4H-SiC (space group P63mc), Ni on Si's site, 4H polytype, charge +1, spin 1/2, on the hexagonal site of Si, about Cs symmetry, nucleus: C with 4 Si at 1.88 to 1.89 Å, 4.74 Å from the atom with the most spin, mean of 2 alike
functional: PBEsol on HSE06 geometries
isotropic HFCC for ¹³C: 6.15 MHz
¹³C anisotropic hyperfine parameter b (A∥ = a + 2b): 1.94 MHz
integrated spin magnetization in the atom's Voronoi volume: 0.017 electrons